compound & space group & system & method & result \\
\hline
filled beta-cristobalite-type CsTaN2 & Fd-3m & - & mBJ & median optical transition energy E_med 6.242 eV \\
AgSbS₂ & Pnma & - & r2SCAN+D3(BJ) & median optical transition energy E_med 3.848 eV \\
Cs2AgRhCl6 & Fm-3m & - & WC & median optical transition energy E_med 3.593 eV \\
B3 MgTe & - & under uniaxial strain of -4.5% in the [111] direction & DFT (r2SCAN) & median optical transition energy E_med 5.564 eV; E(ε) − E(0) 10.46 meV per atom; axial stress under uniaxial loading (tensile positive) -2.135 GPa \\